With rev-vdW-DF2, we obtain for ordered ZnZr₀.₅Ti₀.₅ in P4mm an electronic DOS in a window of about ±0.2 eV centered on the Fermi energy of 0.808 states/eV per atom and a ⟨vF⟩ of 3.024 10⁵ m/s.
Calculations on RuNi intermetallic in P4/nmm with HSE yield an electronic DOS in a window of about ±0.2 eV centered on the Fermi energy of 0.977 states/eV per atom and a ⟨vF⟩ of 4.903 10⁵ m/s.
Calculations on Pb2Si3C3 in Pm with r2SCAN+SOC yield an electronic DOS in a window of about ±0.2 eV centered on the Fermi energy of 0.281 states/eV per atom.
With optPBE-vdW, we obtain for Y₃ZnAl₂ intermetallic in P4/mmm (lattice parameters set to Sc₃ZnAl₂ values) an electronic DOS in a window of about ±0.2 eV centered on the Fermi energy of 0.468 states/eV per atom.
Calculations on CaZnSn intermetallic in P6₃/mmc with r2SCAN+SOC yield an electronic DOS in a window of about ±0.2 eV centered on the Fermi energy of 0.160 states/eV per atom.
Calculations on CdAuAgMgCa in C222₁ with HSE yield an electronic DOS in a window of about ±0.2 eV centered on the Fermi energy of 0.414 states/eV per atom.
With HSE, we obtain for rock-salt gallium(II) telluride in Fm3̄m (uniaxial strain ∥ [111]: -3%, transverse dimensions constant) an electronic DOS in a window of about ±0.2 eV centered on the Fermi energy of 0.375 states/eV per atom, a ⟨vF⟩ of 11.88 10⁵ m/s, an energy relative to the unstrained structure of 3.071 meV/atom and a uniaxial stress (tension positive) of -1.480 GPa.
With r²SCAN, we obtain for LaCo3Pd2 in Cmmm (-3% uniaxial strain along [010], other dimensions held) an electronic DOS in a window of about ±0.2 eV centered on the Fermi energy of 0.814 states/eV per atom, a spin polarization around the Fermi energy of -66.43 %, a largest on-site spin moment of 1.912 Bohr magnetons, an energy relative to the unstrained structure of 9.024 meV/atom and a uniaxial stress (tension positive) of -6.225 GPa.
With MS-PBEl, we obtain for gallium(III) arsenide (GaAs) in P4/nmm an electronic DOS in a window of about ±0.2 eV centered on the Fermi energy of 0.266 states/eV per atom and a ⟨vF⟩ of 4.345 10⁵ m/s.
With r²SCAN, we obtain for GaBAsSb in Pmm2 (1.5 GPa) an electronic DOS in a window of about ±0.2 eV centered on the Fermi energy of 0.028 states/eV per atom.
Calculations on Hf2MnVPt4 in Cmmm with BLYP+SOC yield an electronic DOS in a window of about ±0.2 eV centered on the Fermi energy of 0.897 states/eV per atom, a largest on-site spin moment of 3.279 Bohr magnetons and a maximum on-site orbital magnetic moment (absolute value) of 0.056 Bohr magnetons.
Calculations on LaRh2In2B in P4/mmm with LDA yield an electronic DOS in a window of about ±0.2 eV centered on the Fermi energy of 0.959 states/eV per atom.